First-principles data

| Compound | Space group | System | Theory | Result |
|---|---|---|---|---|
| InSe | C2/m | +0.75% biaxial strain in the (100) plane | HSE06+D3 | maximum distance from In to its first-shell neighbors 2.786 Å |
| In3SbTe2 | Immm, no. 71 | - | r2SCAN meta-GGA | maximum distance from In to its first-shell neighbors 3.141 Å |
| InB3Sb2As2 | Amm2, no. 38 | - | r2SCAN meta-GGA | maximum distance from In to its first-shell neighbors 2.652 Å |
| In5As2Sb3 | Imm2, no. 44 | (001) plane strained biaxially by -1.5% | r2SCAN meta-GGA | maximum distance from In to its first-shell neighbors 2.827 Å; εzz (z normal to the (001) plane) 1.593 % |
| In2Te | C2/m, no. 12 | (001) plane strained biaxially by -1.5% | DFT (PBEsol) | maximum distance from In to its first-shell neighbors 3.336 Å; εzz (z normal to the (001) plane) 1.116 % |
| ε-Au3In | - | - | r2SCAN meta-GGA | maximum distance from In to its first-shell neighbors 3.035 Å |
| InAl2PAs2 | Imm2, no. 44 | at 1 gigapascals | DFT (PBEsol) | maximum distance from In to its first-shell neighbors 2.619 Å; volume strain εV -1.363 % |
| InGa3N4 | Amm2, no. 38 | - | r2SCAN meta-GGA | maximum distance from In to its first-shell neighbors 2.119 Å |
| InGaAs2 | Cm, no. 8 | (001) plane strained biaxially by -0.75% | r2SCAN meta-GGA | maximum distance from In to its first-shell neighbors 2.650 Å; εzz (z normal to the (001) plane) 0.577 % |
| SrIn2O4 | Pnma, no. 62 | - | r2SCAN meta-GGA | maximum distance from In to its first-shell neighbors 2.245 Å |
| AgIn2NiBiSb | C2, no. 5 | at 4 gigapascals | r2SCAN meta-GGA | maximum distance from In to its first-shell neighbors 3.733 Å; volume strain εV -4.886 % |
| wolframite-type InVO4 | - | (001) plane strained biaxially by +1.5% | r2SCAN meta-GGA | maximum distance from In to its first-shell neighbors 2.347 Å; εzz (z normal to the (001) plane) -1.245 % |
| InGaSe2I2 | Cm, no. 8 | (010) plane strained biaxially by -1.5% | r2SCAN+D3(BJ) | maximum distance from In to its first-shell neighbors 2.686 Å; εzz (z normal to the (010) plane) 0.503 % |
| BiIn2SbTe6 | Pm, no. 6 | (001) plane strained biaxially by +1.5% | r2SCAN+D3(BJ) | maximum distance from In to its first-shell neighbors 3.178 Å; εzz (z normal to the (001) plane) -1.705 % |
| brownmillerite-type Sr2In2O5 | - | (100) plane strained biaxially by +1.2% | r2SCAN meta-GGA | maximum distance from In to its first-shell neighbors 2.247 Å; εzz (z normal to the (100) plane) -1.211 % |
| YScIn2N4 | C2/m, no. 12 | (001) plane strained biaxially by +1.2% | r2SCAN meta-GGA | maximum distance from In to its first-shell neighbors 2.424 Å; εzz (z normal to the (001) plane) -0.975 % |